| crystal | symmetry | method | remark | CBM effective mass [mₑ] |
|---|---|---|---|---|
| Au2CuPS4 | I-4 | optB88-vdW | doubtful: the gap is so narrow that the bands may be inverted | 0.09 |
| tetragonal Sr₃Sc₂O₆ | I4/mmm | MS-B86bl | - | 1.32 |
| rhombohedral SnPb₃O₆ | R3 | r2SCAN | - | 1.56 |
| trigonal Li₃PO₄ | P-3m1 | LDA | - | 0.67 |
| trigonal BaZnSbH | P3m1 | PBEsol | - | 0.17 |
| orthorhombic RbKCl₂F₂ | Cmcm | r²SCAN+rVV10 | - | 1.64 |
| monoclinic Mg₂Zn₂STe₂Se | Pm | r2SCAN | - | 0.18 |
| tetragonal BeHgGeTe₄ | I-4 | r2SCAN | - | 0.25 |
| rhombohedral Na₃InCl₆ | R-3 | r²SCAN+D3(BJ)-ATM | - | 0.71 |
| rhombohedral Mg₂CdSnS₄ | R3m | LDA | - | 0.27 |
| rhombohedral Bi₂ScAlO₆ | R-3 | r²SCAN+rVV10 | - | 0.51 |
| tetragonal MgZnSi₂As₄ | I-4 | GLLB-SC | doubtful | 0.18 |